We ran optB88-vdW//rev-vdW-DF2 on H(ads) on Ru(10-15) precovered by 1,3-cyclohexadiene at 1.8 molecules per nm² (1.69 nm² cell, chd: 1,3-cyclohexadiene) (remark: the same calculation in rev-vdW-DF2 missed its lab check on clean surfaces) and found that its formation energy (against H2(g)) is -0.58 eV.